Calculated properties

HSE06 on r2SCAN geometries predicts that an O atom (bonded to 2 In and 1 Ga; 2.55 Å from the defect) at an O vacancy (charge +2; the missing O was bonded to 2 In and 1 Ga; nearest metals In at 2.2 Å, Ga at 2.3 Å, Zn at 2.8 Å and In at 3.3 Å) in low-density amorphous InGaZnO<sub>4</sub> (4.75 g/cm³) (remark: such values missed their lab check; a learned potential made the glass; includes a lasting rearrangement of the glass) has a ¹⁷O C_Q of 6.54 MHz.